Simulation summary

Crystal; Space group; Case; Functional; Remark; Result; experiment
Sr5InGa5; P-6m2; neutral point defect Ga_i, pure-element reservoirs, 33-atom supercell; PET-OMat-S (machine-learned potential); -; formation energy 0.7 eV; -
Ba3Al2Ge4(010) slab; C2/m; 8.7 Å thin film; r2SCAN; doubtful: it includes the strain energy of another functional's geometry; surface energy 0.8 J/m²; -
CoPt7Ge4; Pm; -; PET-OMat-S (machine-learned potential); -; "shear modulus (Hill average) 23.05 GPa; Young's modulus (Hill average) 65.91 GPa; highest zone-centre vibration of the computed cell 244.3 cm⁻¹; Poisson's ratio (Hill average) 0.430; longitudinal speed of sound in a polycrystal 3.484 km/s; transverse speed of sound in a polycrystal 1.222 km/s"; -
WPtNi(110) slab; I4mm; 5.8 Å thin film; vdW-DF-C09; doubtful: it includes the strain energy of another functional's geometry; surface energy 3.3 J/m²; -
MgAu2Ga; P6_3/mmc; -; r2SCAN; -; formation energy -0.4 eV per atom; -
InTaO3; C2/m; (010) surface, 8.3 Å film; LDA; -; calculated band gap 1.6 eV; -
Ta2V2CN3; P3m1; -; PBEsol; -; bulk modulus 237 GPa; -
rutile VO2; P42/mnm; (110) surface, 9.6 Å film; r2SCAN; -; work function 5.7 eV; VO2 (P21/c): work function = 4.81 eV
La4YIn5(110) slab; P4/mmm; 8.1 Å thin film; HSE06; doubtful: the cell's symmetry or starting geometry may have kept it from a lower structure; work function 3.4 eV; -
LiVN2; I-42d; -; PBEsol+DMFT; -; "largest lasting moment of a d shell in the paramagnet 0.000 μB; largest instantaneous moment of a d shell 1.598 μB"; -
InGaSSe; P2/m; -; r2SCAN; doubtful: it relaxed to a cell whose proportions differ from the given one's by over 8%; lowest optical phonon at the zone centre (negative if imaginary) 44.15 cm⁻¹; -
Nb4MoCN4; P3m1; point defect Hf_Nb (site 2 of 4), site fraction 1/16; r2SCAN; doubtful; substitution energy -0.2 eV; -
InAlPSb(11-20) slab; R3m; 8.4 Å thin film; r2SCAN; -; surface energy 0.3 J/m²; -
Ba2Zn2GeSn; P-6m2; -; PET-MAD-S 1.6 (machine-learned potential); -; volume 30 Å³ per atom; -
Ti2PtSe6; P-31m; -; vdW-DF2; -; "shear modulus (Hill average) 12.61 GPa; Young's modulus (Hill average) 32.90 GPa; elastic constant C11 82.80 GPa; elastic constant C12 27.25 GPa; elastic constant C13 12.10 GPa; elastic constant C33 27.24 GPa"; -
Co4Ni; Immm; (010) surface, 7.0 Å film; TM; -; calculated band gap 0.0 eV; -